## alpha-Al2O3, H interstitial neighboring O-site C, charge +3, C1 symmetry, atom: the defect's H, with 1 C and 1 Al as neighbours
r²SCAN results
C-H-Al angle: 110 degrees